Calculated properties

We ran transition-state theory on ωB97M-V//PBE0-D3(BJ) on the gas-phase reaction GaBr3 + H2S → GaBr2(SH) + HBr (remark: not checked against measurements; the saddle lies below the separated products; the barrier from the reactants' complex may be much higher) and found that its log10 of the pseudo-first-order rate constant in s⁻¹ at 100 Pa of co-reactant and 200 °C is -0.6, its log10 of the pseudo-first-order rate constant in s⁻¹ at 100 Pa of co-reactant and 300 °C is 0.0 and its log10 of the pseudo-first-order rate constant in s⁻¹ at 100 Pa of co-reactant and 400 °C is 0.4.

When the reaction O-H* + RuCpEt(CO)2 → O-Ru(C5H5)(CO)2* + C2H6 (RuCpEt(CO)2 = dicarbonyl(cyclopentadienyl)(ethyl)ruthenium) on amorphous Al2O3 with 7.2 OH per nm² (1.11 nm² cell) is calculated with rev-vdW-DF2//r2SCAN+rVV10 (remark: not checked against measurements; one patch of a glass that a learned potential made; the slab has a lower form), the energy of the adsorbed products relative to the separated reactants is -0.79 eV, the E(separated products) − E(separated reactants) is -0.67 eV and the desorption energy of the gaseous by-product is 0.12 eV.

We ran DFT-r2SCAN on As on Si's site at the 90° Shockley partial in Si (Fd-3m) (Burgers vector 1/6⟨112⟩, line along ⟨110⟩, glide plane (111), core structure: glide set, with the double-period reconstruction, one defect per 15.4 Å of line) (remark: this method missed its lab check) and found that its segregation energy to the dislocation for charge state +1, sign chosen so that positive means attraction is 0.15 eV.

When an O atom (bonded to 4 Zn; 3.74 Å from the defect) at an O vacancy (charge +2; the missing O was bonded to 1 In and 3 Zn; nearest metals In at 2.0 Å, Zn at 2.0 Å, Zn at 2.3 Å, Zn at 3.1 Å and Zn at 3.2 Å) in reduced-density amorphous InGaZnO4 (ρ = 4.75 g cm⁻³) is calculated with DFT-r2SCAN (remark: not checked against measurements; a learned potential made the glass; without the cell's charged background, about 0.2 eV higher per unit of positive charge; with the core hole its sign may differ), the O 1s binding energy shift in the initial-state approximation, relative to the O mean in the pristine film is -0.07 eV and the initial-state O 1s core-level binding energy shift relative to the same atom in the defect-free structure is -0.09 eV.

When CH3F/Ru(0001) is calculated with r2SCAN+rVV10//rev-vdW-DF2 (remark: the same calculation in rev-vdW-DF2 missed its lab check), the E_ads (negative if bound) is -0.42 eV and the formation energy w.r.t. CH4(g) + HF(g) + H2(g) is 0.78 eV.

We ran r2SCAN ΔSCF on r2SCAN+rVV10 geometries on an N atom (in C16H41N4Nb; bonded to 2 C and Nb) of reacted Nb(NtBu)(NEt2)3 (turned into C16H41N4Nb (with H2 from the slab, on O)) on OH-terminated α-cristobalite SiO2(101) bearing 4.9 single Si–OH groups per square nanometer (adsorbed at a surface density of 0.61 × 10¹⁴ per cm²) (remark: not checked against measurements; other products may be lower) and found that its core-level N 1s binding-energy shift (relative to N bonded to 2 C and Nb in gaseous Nb(NtBu)(NEt2)3) is 1.26 eV, its initial-state part of the N 1s shift (relative to N bonded to 2 C and Nb in gaseous Nb(NtBu)(NEt2)3) is 1.88 eV and its final-state (screening) part of the N 1s shift (relative to N bonded to 2 C and Nb in gaseous Nb(NtBu)(NEt2)3) is -0.62 eV.

When thermal ALD of TiSi2 on Si-terminated C49-TiSi2(021) (axes a < c < b) from TiI4, then SiH4, then H2 (doses: 10 Pa for 2 s then 100 Pa for 10 s then 100 Pa for 10 s, with 5 s purges) is calculated with a mean-field microkinetic model on optB88-vdW//rev-vdW-DF2 (worse than guessing on published processes) (remark: this model missed its lab check; some by-products' volatility is assumed; no growth of TiSi2; that may be false, as this functional puts deposition too far uphill), the net Si gain per ALD cycle at a substrate temperature of 200 °C is 0.12 atoms/nm² and the net Ti gain per ALD cycle at a substrate temperature of 200 °C is 0.057 atoms/nm².

We ran rev-vdW-DF2 on the reaction CH3C(CH2)CH3* → CH3C(CH2)CH2* + H* on Al-terminated θ-CuAl2(001) (remark: this method missed its lab check) and found that its activation barrier relative to the adsorbed reactant is 1.17 eV and its transition-state energy referenced to the vapor-phase reactant is 0.20 eV.

We ran HSE06 on r2SCAN geometries on a Zn atom (bonded to 4 O; 2.61 Å from the defect) at interstitial H (charge +1; as a hydroxyl; nearest metals Zn at 2.6 Å, Zn at 2.6 Å, In at 2.6 Å, Zn at 2.8 Å and Zn at 2.8 Å) in amorphous mixed oxide of indium, gallium and zinc in the atomic proportions 5:1:6 (remark: such values missed their lab check; a learned potential made the glass; includes a lasting rearrangement of the glass) and found that its C_Q(⁶⁷Zn) is -21.4 MHz.

When F in an interstitial position adjacent to N-site S in gallium nitride (GaN) (charge 0, atom: F with 3 Ga at 1.98 to 2.07 Å, 1 S at 2.34 Å and 5 N at 2.35 to 2.45 Å, part of the defect) is calculated with DFT-r2SCAN, the net Bader charge on F in the ground state is -0.84 e.

We ran B3LYP-D4/C-PCM on the first intermediate in the aqueous cleavage of the Zr-O bond of Zr(OH)2F-OZr(OH)3 (a cluster model of ZrO2) by HF with H3O⁺ (3 further explicit waters, etchant at 1 mol/L, its parts already together, a path on which the metal first binds the new group; at this point: with the bond whole and a new group other than water on the metal) and found that its Zr-O bond distance (bond to the leaving group) is 2.030 Å.

When the aqueous conversion of [InCl(OH)(H2O)4]⁺ (octahedral, singlet) to [InCl(OH)(H2O)5]⁺ (pentagonal bipyramidal, singlet) (H₂O(l) used to balance the equation) is calculated with r2SCAN-D4/SMD//B3LYP-D4 with no outer waters (remark: not checked against measurements), the standard Gibbs free energy change at 25 °C is 9.9 kJ/mol.

We ran HSE06 + one-dimensional multiphonon theory on W on Ga's site in beta-Ga2O3 (C2/m) (on the Ga site with 6 O neighbours at a mean 2.00 Å, net spin 0 μB at charge +3 and 1 μB at charge +2) (remark: from an extrapolated curve; other routes probably dominate; depends on where the coupling is taken; such values missed their lab check badly, and real capture can be far faster) and found that its electron-capture cross section of the +3 charge state at room temperature, direct multiphonon process is 4.8e-17 cm², its electron-capture cross section of the +3 charge state at 150 K, direct multiphonon process is 2.6e-17 cm², its electron-capture cross section of the +3 charge state at 450 K, direct multiphonon process is 1.1e-16 cm², its electron trapping coefficient at room temperature via direct multiphonon emission, trap charge state +3 prior to capture is 1.1e-09 cm³/s and its activation energy of the electron capture cross-section near 300 K, charge state +3 is 0.05 eV.

We ran transition-state theory on r2SCAN+rVV10 on the reaction OH* + AcOH → OAc* + H2O (AcOH = acetic acid) on hydroxylated m-ZrO2(-111), bridging OH coverage 4.5 nm⁻² (surface cell area 1.33 nm², p = 10 Pa) (remark: not checked against measurements; an upper limit; the product isn't quite the equation's) and found that its Arrhenius-form activation energy for release of the gaseous product from the surface at 250 °C is 0.48 eV, its log10 A (s⁻¹) for desorption of the gaseous product at 250 °C is 16.6 and its log10 k_des (k_des in s⁻¹) for the gaseous product at 250 °C is 11.9.

When Ir(PF3) on the silicon-terminated IrSi(011) surface, Miller index referred to axes b < a < c is calculated with rev-vdW-DF2 (remark: this method missed its lab check), the E_form using solid Ir and HF, PH3 and H2 gases as references is -2.41 eV.

When the transition state for the gas-phase abstraction reaction SiH3I + H → SiH3 + HI (on the doublet surface) is calculated with ωB97X-D3(BJ), the distance between the Si and I atoms of the bond being broken is 2.66 Å, the Mayer bond index of the breaking Si···I bond is 0.71, the r(H–I) for the bond being formed is 1.80 Å and the Mayer bond order between the bond-forming H and I atoms is 0.61.

We ran harmonic transition-state theory on RPBE//rev-vdW-DF2 on the reaction Ta(N(CH3)2)5* + H* → Ta(N(CH3)2)4* + HN(CH3)2* on Si-terminated TaSi2(10-12) (remark: the saddle is only one stage's, and another may be higher; DFT didn't follow the whole path) and found that its log10 of the forward rate constant in site⁻¹ s⁻¹ at 200 °C and unit coverages is 6.5, its log10 of the forward rate constant in site⁻¹ s⁻¹ at 300 °C and unit coverages is 7.5, its log10 of the forward rate constant in site⁻¹ s⁻¹ at 400 °C and unit coverages is 8.3 and its log₁₀(k_−1/s⁻¹), reverse step, per site with θ = 1 for each reacting adsorbate, T = 300 °C is 4.0.

We ran r2SCAN with HSE06 band edges on B-site Fe in cubic boron phosphide (under the most favourable growth conditions for the dopant, Δμ_Fe = -0.23 eV and Δμ_B = -0.3 eV relative to the elemental phases) (remark: not checked against measurements) and found that its defect formation energy at the valence band maximum (q = +1) is 2.20 eV, its defect formation energy at the valence band maximum (q = 0) is 3.05 eV, its defect formation energy at the valence band maximum (q = -1) is 4.82 eV, its defect formation energy at the valence band maximum (q = -2) is 7.42 eV and its formation energy ΔE_f with the Fermi level at the center of the bandgap is 3.05 eV.

When a shorted capacitor of tetragonal (P4mm) PbTiO3 (001) between Pt(001) electrodes (17 cation planes thick, ending in TiO2, fcc Pt strained to fit the film, abrupt single-domain model, with Nb in place of all the outermost cations at its top interface) is calculated with RPBE on r2SCAN+rVV10 geometries (remark: not checked against measurements), the ferroelectric modulation of the two-interface mean electron barrier (P↑ minus P↓) is 0.31 eV and the energy asymmetry between the polar states, E(P_up) − E(P_down) is -0.70 J/m².

When missing O atom near the interface of amorphous HfO2 with amorphous InGaZnO4 (0.5 Å into the amorphous InGaZnO4 from interface 2, total charge 0, reaction: the O vacancy + H2 → 2 H on its cations) is calculated with HISS (remark: one path at one site in one model; the H2 is bound to the site; not checked against measurements), the reverse activation energy is 0.94 eV.

When Mo in place of one Cu atom 1.2 Å below the Cu(110) surface is calculated with BEEF-vdW on rescaled rev-vdW-DF2 geometries (remark: the same calculation in rev-vdW-DF2 missed its lab check on pure metals), the ΔE_sub (Mo from Mo(s), Cu to Cu(s)) is 1.88 eV and the segregation energy ΔE_seg referenced to a like site 3.7 Å beneath the surface (negative values favour this site) is 0.12 eV.

We ran ωB97M-V/SMD//B3LYP-D4 with 12 explicit outer waters plus a DLPNO-CCSD(T) correction found without them on the loss of H⁺ from [Au(NH3)(H2O)]⁺ to give [Au(NH3)(OH)] in water (remark: the same calculation in ωB97M-V/SMD missed its lab check; the method's mean absolute error on like measurements is 1.9 log units; a structure keeps a stray imaginary mode) and found that its acid dissociation constant (pKa) at 25 °C is 1.4.

We ran r2SCAN + SOC on BaNi2Si2 (Cmcm) (r2SCAN-relaxed structure, b < a < c) and found that its specific Sharvin conductance, (111) plane is 0.309 ×10¹⁵ S/m².

When an O atom (bonded to 2 In, 1 Ga and 1 Zn at 1.93 to 2.18 Å) in amorphous mixed oxide of indium, gallium and zinc in the atomic proportions 5:1:3 (pristine, quenched model 2) is calculated with r2SCAN with semicore states (remark: such values missed their lab check; a learned potential made the glass), the ¹⁷O QCC (C_Q) is -2.69 MHz.